DFT results

## F diffusion along the Σ13 (510)[001] symmetric tilt grain boundary in bcc Mo
r2SCAN results
remark: this method missed its lab check
activation energy for migration of interstitial F along [001]: 0.51 eV
activation energy for migration of interstitial F along [1-50]: 2.97 eV